Simulation summary

When Sr3Se2S (space group P-3m1) is calculated with r2SCAN+rVV10 shifted to the HSE06 gap, the refractive index perpendicular to the c axis at 589 nm is 2.23 and the c-axis refractive index at 589 nm is 2.24.
When the cesium zinc manganese iodide CsZn₂MnI₈ (space group R3̄, rhombohedral) is calculated with r2SCAN+U+rVV10, the magnetization is 0.11 T and the spin polarization at the Fermi level is 74 %.
When La2AgAu3Sn4 (space group P-4m2) is calculated with r²SCAN, the atomic volume is 24.5 Å³ per atom.
We ran r²SCAN on Y₃Mg₃PtCuGa (space group P6̄, hexagonal) and found that its ω_p is 3.56 eV, its rms Fermi velocity ⟨v_F²⟩^(1/2) is 3.46 ×10⁵ m/s, its ρλ is 15.6 ×10⁻¹⁶ Ω m², its minimum plasma frequency is 2.72 eV, its ħω_p (max) is 4.83 eV and its resistivity × MFP along the best axis is 8.84 ×10⁻¹⁶ Ω m².
When the barium palladium gold antimonide Ba₂PdAu₃Sb₄ (space group P4̄m2, tetragonal) is calculated with r2SCAN+rVV10, the spectral position of the reflectivity minimum is 580 nm and the minimum reflectance of the dip is 42 %.
When Sc2CSe (space group R-3m) is calculated with r²SCAN, the average atomic basin volume of scandium from Bader analysis is 10.1 Å³, the average atomic basin volume of carbon from Bader analysis is 18.9 Å³ and the average atomic basin volume of selenium from Bader analysis is 26.4 Å³.
We ran r2SCAN+U on BiMnSbO₆ (space group P3̄1c, trigonal) and found that its n(Sb 5s) per atom summed over filled states is 0.7, its occupied Sb 5s band centre relative to the VBM is -8.30 eV, its n(Sb 5p) per atom summed over filled states is 1.0, its occupied Sb 5p band centre relative to the VBM is -5.17 eV, its n(O 2p) per atom summed over filled states is 5.0 and its occupied O 2p band centre relative to the VBM is -3.19 eV.
When the lithium copper zirconium selenide Li₂Cu₂ZrSe₄ (space group C2/m, monoclinic) is calculated with HSE, the calculated E_gap is 0.60 eV.
We ran r2SCAN shifted to the HSE06 gap on LuGa(BO₃)₂ (space group R3̄, rhombohedral) and found that its lowest photon energy with direct absorption coefficient α_dir ≥ 1 μm⁻¹ is 7.10 eV, its calculated absorption onset relative to the band gap is 0.22 eV, its lowest photon energy with direct absorption coefficient α_dir ≥ 10 μm⁻¹ is 7.68 eV, its α_dir(589 nm) is 0.00 per μm and its photovoltaic efficiency limit of a 0.5 μm film from direct optical transitions is 0.0 %.
When the Cu-Bi compound CuBi (space group Pmma, orthorhombic) is calculated with r2SCAN+rVV10, the ε″ (interband, 3 eV) is 19 and the ε″ (interband, 5 eV) is 7.9.
We ran r²SCAN on the ruthenium aluminum phosphide Ru₂AlP (space group Cmcm, orthorhombic) and found that its absorptive part ε_2 of the interband dielectric function averaged from 800 to 2500 nm is 22.
We ran r²SCAN on SrVTeO₆ (space group P3̄1c, trigonal) and found that its m_e* in the ab plane is 14 m0.